When Sr2CrSbO6 (space group C2/m) is calculated with r2SCAN+U, the calculated electronic band gap is 2.07 eV.